crystal  symmetry  case  theory  remark  result
CuAlP2Se6  R3  -  r²SCAN+rVV10 and r²SCAN  -  peak center of the strongest Raman line 215 cm^-1; area fraction of the most intense Raman line in per cent 50; Raman efficiency of the strongest peak 13000 ×10⁻⁹ per cm per sr; spectrally integrated Raman efficiency (all bands) 25000 ×10⁻⁹ per cm per sr; average electronic contribution to the dielectric constant 7.94
KNaO₅Si₂  P2₁/c, No. 14  600 K  r²SCAN  -  κ_L,a 2.3 W/m·K; lattice thermal conductivity along the b axis 1.1 W/m·K; κ_L along c 0.98 W/m·K
InO₄V  I4₁/amd, No. 141  holes in the valence band  HSE06+SOC  -  Seebeck coefficient at 600 K and a carrier concentration of 1e+18 cm⁻³ 763 μV K⁻¹; Seebeck coefficient at 600 K and a carrier concentration of 1e+19 cm⁻³ 565 μV K⁻¹; Seebeck coefficient at 600 K and a carrier concentration of 1e+20 cm⁻³ 368 μV K⁻¹; Seebeck coefficient at 600 K and a carrier concentration of 1e+21 cm⁻³ 181 μV K⁻¹
Ag₂F₆La  C2/m, No. 12  -  r²SCAN  has imaginary modes; without LO-TO splitting  maximum zone-center phonon frequency (no LO-TO splitting) 458 cm^-1
IrMnSiTi  F4̄3m, No. 216  -  r²SCAN  -  Fröhlich coupling constant α for electrons 0.250; binding energy of the electron polaron 12 meV; e⁻ polaron eff. mass 0.50 m_0; hole polaron coupling constant (Froehlich alpha) 0.244; hole-polaron binding energy E_b 12 meV; m* (hole polaron) 0.51 m_0
AlGa₃Sb₄  P4̄3m, No. 215  -  r²SCAN+rVV10 and r²SCAN  -  peak center of the strongest Raman line 220 cm^-1; area fraction of the most intense Raman line in per cent 67; Raman efficiency of the strongest peak 14000 ×10⁻⁹ per cm per sr; spectrally integrated Raman efficiency (all bands) 20000 ×10⁻⁹ per cm per sr; average electronic contribution to the dielectric constant 13.64
BeMgP₄Sn₂  I4̄, No. 82  -  HSE06+SOC  -  900 K intrinsic carrier concentration 8.9e+14 cm⁻³
KUO3  Pm-3m  -  r²SCAN+U and HSE06  -  wavenumber of the most intense infrared band 442 cm^-1; integrated intensity of the strongest infrared absorption band 6029 km/mol; summed IR intensity ΣI_IR 7353 km/mol; maximum polar LO phonon wavenumber 743 cm^-1
Ag₃Ga₂InSe₆  I4̄, No. 82  negative charge carriers (e⁻)  r²SCAN+SOC  The undoped crystal's own electrons and holes change the coefficient by 10 μV/K or more up to 10¹⁸ per cm³ at 900 K, and the second set's often at heavier doping and lower temperature too. Those values hang on the gap, and on giving electrons and holes the same relaxation time. r2SCAN usually makes a gap too narrow. HSE06 gives these bands a gap of 1.21 eV  Seebeck coefficient at 900 K and a carrier concentration of 1e+18 cm⁻³ -326 μV K⁻¹; Seebeck coefficient at 900 K and a carrier concentration of 1e+19 cm⁻³ -171 μV K⁻¹; Seebeck coefficient at 900 K and a carrier concentration of 1e+20 cm⁻³ -59 μV K⁻¹
Mn₃O₁₂P₃Sr  Imma, No. 74  -  r²SCAN+U and PBEsol+U  -  total (electronic + ionic) dielectric constant 9.7
Mg14CdZnO16  Pmmm  holes  r²SCAN+SOC  -  Seebeck coefficient at 600 K and a carrier concentration of 1e+18 cm⁻³ 588 μV K⁻¹; Seebeck coefficient at 600 K and a carrier concentration of 1e+19 cm⁻³ 390 μV K⁻¹; Seebeck coefficient at 600 K and a carrier concentration of 1e+20 cm⁻³ 192 μV K⁻¹; Seebeck coefficient at 600 K and a carrier concentration of 1e+21 cm⁻³ 31 μV K⁻¹
KBiW2O8  C2/c  at 300 K  r²SCAN  -  median mean free path of heat carriers 3.1 nm; median group velocity v_g of the heat carriers 1.8 km/s; thermal-conductivity-weighted median phonon lifetime 2.4 ps